interstitial O in amorphous InGaZnO4 (cooled at 3 K/ps), mean over sites, Fermi level at the conduction band minimum, against ½O2; HSE06 (remark: a learned potential made the glass; not checked against measurements, and a related check on crystals missed); formation energy (charge -2) -0.99 eV
OOH adsorbed on the (0001) surface of Ru precovered with 1.9 chd per nm², 1.59 nm² cell, chd: 1,3-cyclohexadiene; r²SCAN+rVV10//rev-vdW-DF2 (remark: the same calculation in rev-vdW-DF2 missed its lab check on clean surfaces; an adsorbed state may be short-lived); formation energy (against H2O(g) and H2(g)) 3.07 eV